At the LDA level, TiMoCSi (space group R3m, No. 160) shows a N(E) within ~0.2 eV of E_F of 0.773 states/eV per atom and a Fermi velocity averaged over the Fermi surface of 3.395 10⁵ m/s. At the SOGGA level, Hf2TiTe6 (space group C2/m) (-1% biaxial strain in the (100) plane) shows a N(E) within ~0.2 eV of E_F of 0.353 states/eV per atom. At the rev-vdW-DF2 level, IrNa2F6 (space group P-31m, No. 162) shows a net spin moment of 0.11 μB per atom. At the r²SCAN level, ordered Ge0.5Si0.5O2 (space group I4_1md, No. 109) ((001)-plane biaxial strain: -1.5%) shows a lattice parameter along the a axis of 5.990 Å, a lattice constant c of 5.593 Å, a ρ_calc of 5.452 g/cm³, an average nearest-neighbor distance of 1.782 Å, a minimum first-shell distance around Si of 1.761 Å and a distance from silicon to the furthest atom in its first coordination sphere of 1.820 Å. According to PBEsol+DMFT, MnCuO2 (space group P-1, No. 2) ([100] axis strained uniaxially by +1%) has a calculated E_gap of 1.53 eV. According to HSE06+D3, P2TeO8 (space group C2/m, No. 12) has a cell volume per atom of 15.1 Å^3/atom. According to HSE06, Pd2P (space group Cmc21) has a N(E) within ~0.4 eV of E_F of 0.236 states/eV per atom. According to r²SCAN, Pd5Ni (space group C2/m, No. 12) (lattice fixed to that of PtPd5) has a maximum spin magnetic moment on a single atom of 1.154 μ_B.